Within DFT-PBEsol, InAuPtSn [P3m1] is found to have an electron-phonon resistivity at 300 K of 10.2 μΩ·cm. fluorite-type BaCl2 was studied in PET-OMAD-S+D3(BJ) (machine-learned potential), where its isotropic average of the lattice thermal conductivity tensor at 300 K equals 3.377 W/m-K and its κl,avg (300 K, no isotope scattering) equals 3.407 W/m-K. Within PET-MAD-S 1.6 (machine-learned potential), TiNb2C3 [P-3m1, #164] is found to have an incompressibility of 240 GPa. Within LAK, Ge2Si [I41/amd] (+1% biaxial strain in the (001) plane) is found to have a strain energy of 2.136 meV/atom and an average of the two in-plane principal stresses (tension taken as positive) of 1.486 GPa.